Calculated properties

According to HSE06 on r²SCAN geometries, an O atom (bonded to 1 In and 2 Zn; 3.95 Å from the defect) at interstitial H (charge -1; as a hydroxyl; nearest metals Zn at 2.7 Å, In at 2.7 Å, In at 2.8 Å, Zn at 2.8 Å and In at 3.0 Å) in amorphous ternary oxide containing indium and zinc in a mole ratio of 1 to 1 (remark: such values missed their lab check; a learned potential made the glass; it may ionize in a larger cell; metals trap two of the electrons, and in HSE06 such forms are almost never as stable as charge +1; includes a lasting rearrangement of the glass) has a nuclear quadrupole coupling constant C_Q of ¹⁷O of 3.53 MHz. At the HSE06 on r²SCAN geometries level, an O atom (bonded to 2 In, 1 Ga and 1 Zn at 1.85 to 2.31 Å) in amorphous InGaZnO4 (cooled at 3 K/ps) (defect-free, quenched sample 4) (remark: such values missed their lab check; a learned potential made the glass) shows a nuclear quadrupole coupling constant C_Q of ¹⁷O of 2.69 MHz. According to DFT-r2SCAN, an O atom (bonded to 3 In and 1 Zn; 2.83 Å from the defect) at interstitial H (charge +1; as a hydroxyl; nearest metals Zn at 2.3 Å, Zn at 2.6 Å, In at 2.6 Å, In at 2.6 Å and Ga at 2.8 Å) in amorphous 5:1:3 indium-gallium-zinc oxide (remark: such values missed their lab check; a learned potential made the glass) has a nuclear quadrupole coupling constant C_Q of ¹⁷O of -1.72 MHz and an EFG asymmetry parameter η of 0.35. At the LAK on r²SCAN geometries level, an O atom (bonded to 2 In and 1 Ga; 3.81 Å from the defect) at an O vacancy (charge 0; the missing O was bonded to 4 In; nearest metals In at 1.7 Å, In at 2.1 Å, In at 2.5 Å, In at 2.6 Å and Ga at 3.8 Å) in amorphous ternary oxide containing indium and gallium in a mole ratio of 1 to 1 (remark: such values missed their lab check; a learned potential made the glass; includes a lasting rearrangement of the glass) shows a nuclear quadrupole coupling constant C_Q of ¹⁷O of -3.66 MHz.